DFT results

vdW-DF-cx run on monoclinic ordered Sn0.5Si0.5O2 (space group C2), ε_biax = +3% in the (100) plane, all other strains zero finished: m_e* = 0.66 m_0
DFT (r2SCAN) run on tetragonal Sr2TiSnO6 (space group I4/m), using the Sr2ZrSnO6 cell parameters finished: m_e* = 0.52 m_0
DFT-PBEsol run on trigonal ordered Cd0.5Zn0.5S (space group P3m1), biaxial ε_∥ = +1.5%, (11-20) plane finished: m_e* = 0.14 m_0
DFT (r2SCAN) run on rhombohedral Rb2CdSe2O6 (space group R-3m) finished: m_e* = 0.66 m_0
DFT-PBEsol run on orthorhombic SrTiO2Se (space group Pmm2) (remark: doubtful) finished: m_e* = 0.44 m_0
PBEsol+D3 run on trigonal ordered Cd0.5Zn0.5S0.5Se0.5 (space group P3m1), biaxial ε_∥ = +0.75%, (0001) plane finished: m_e* = 0.10 m_0
DFT (r2SCAN) run on orthorhombic Ta3VO10 (space group Amm2), biaxial ε_∥ = +0.8%, (001) plane (remark: doubtful) finished: m_e* = 1.49 m_0
DFT-PBE run on orthorhombic Zn3O2S (space group Imm2), P = 3 GPa finished: m_e* = 0.13 m_0
PBE+D3 run on monoclinic ordered SnGe1.5Si0.5N4 (space group C2), biaxial ε_∥ = +3.6%, (001) plane finished: m_e* = 0.14 m_0
DFT-PBEsol run on rhombohedral ordered LiTa0.5Nb0.5O3 (space group R3), biaxial ε_∥ = +2.4%, (0001) plane finished: m_e* = 1.19 m_0
rev-vdW-DF2 run on hexagonal ordered W0.25Mo0.75O2 (space group P-6m2), +2% [1-100] uniaxial strain, lateral dimensions fixed finished: m_e* = 0.65 m_0
GLLB-SC run on cubic perovskite KPbBr3 (space group Pm-3m) finished: m_e* = 0.25 m_0
mBJ run on monoclinic ScAl3O6 (space group Cm), using the ScGa3O6 cell parameters (remark: doubtful) finished: m_e* = 1.94 m_0
PBE+D3 run on monoclinic ordered Si2.5Ge0.5N4 (space group Pm), biaxial ε_∥ = +3%, (001) plane finished: m_e* = 0.51 m_0
DFT (r2SCAN) run on rhombohedral LiInTe2 (space group R3m) finished: m_e* = 0.11 m_0
AM05 run on tetragonal ordered In0.25Sc0.5Al0.25N (space group P-4m2) finished: m_e* = 0.31 m_0
DFT-PBEsol run on orthorhombic InGaAlN3 (space group Imm2) finished: m_e* = 0.15 m_0
rVV10 run on AlB3N4 (space group Amm2), at 1.5 GPa finished: m_e* = 0.81 m_0
DFT-PBEsol run on ScPb2TaO6 (space group P4/mmm), started as P4/mmm (remark: doubtful) finished: m_e* = 0.44 m_0
PBEsol+D3(BJ) run on BeZn2S2Se (space group P3m1) (remark: doubtful) finished: m_e* = 0.19 m_0
DFT (r2SCAN) run on tetragonal rutile SnO2, P = 8 GPa finished: m_e* = 0.22 m_0; vs measured: SnO2 (P42/mnm) at ambient pressure: electron mass = 0.3 m_e (density-of-states)
DFT (r2SCAN) run on monoclinic ordered Hf0.5Zr0.5O2 (space group Pc) finished: m_e* = 1.95 m_0
AM05 run on rhombohedral Rb2Sn2O3 (space group R-3m), ε_biax = +1% in the (0001) plane, all other strains zero (remark: doubtful: the differences between the cells may be largely numerical noise or rounding) finished: m_e* = 0.34 m_0
DFT-PBE run on monoclinic MgZn3Cd2O6 (space group Cm), ε_biax = +2% in the (100) plane, all other strains zero finished: m_e* = 0.12 m_0
DFT-PBEsol run on tetragonal Sc3Ge2N3O4 (space group I-4m2), using the Sc3Si2N3O4 cell parameters finished: m_e* = 0.72 m_0
DFT-PBEsol run on tetragonal ScTaO4 (space group P-4m2) (remark: doubtful) finished: m_e* = 0.64 m_0
WC run on tetragonal ordered Sn0.5Ge0.5O2 (space group P-42_1m) finished: m_e* = 0.17 m_0
rev-vdW-DF2 run on monoclinic Na3HF2 (space group C2/m) finished: m_e* = 1.03 m_0
DFT-PBE run on cubic Tl2TeCl6 (space group Fm-3m) finished: m_e* = 0.45 m_0
DFT-PBEsol run on PtSe2, sheet, +1.2% uniaxial strain in its plane, at right angles to a shortest lattice vector (remark: doubtful) finished: m_e* = 0.28 m_0
DFT-PBEsol run on hexagonal Ba3S2Se (space group P-6m2) finished: m_e* = 0.60 m_0
DFT (LDA) run on orthorhombic HfWO5 (space group Pmn2_1) finished: m_e* = 0.73 m_0